First-principles data

1. clean GaAs(001)-c(4×4)β, reaction PH3(g) → PH2* + H* (dissociative adsorption) at the two atoms of one dimer (bare As and bare As), the dimer is the middle one of its block, 1.28 nm² cell: r2SCAN+rVV10 transition-state interatomic distance of the P–As bond made in the reaction 2.54 Å, transition-state interatomic distance of the H–As bond made in the reaction 1.67 Å, transition-state interatomic distance of the P–H bond broken in the reaction 1.89 Å, lower bound on the imaginary frequency of the transition state 744 cm⁻¹